DFT results

Calculations on tetragonal IrPtRu₂Ni₄Si₄ (I4mm, no. 107) with PBEsol+SOC (remark: doubtful: it includes the strain energy of another functional's geometry) yield an energy of mixing from PtRuNi2Si2 and IrRuNi2Si2 in the P4mm structure of -1.148 meV/atom.